DFT results

Formula	Space group	Functional	Mean atomic volume [Å3/atom]
TaMo	Cmmm, no. 65	DFT-PBEsol	16.4
CsRbLu2Se4	C2/m, no. 12	PET-OMat-S (machine-learned potential)	30.9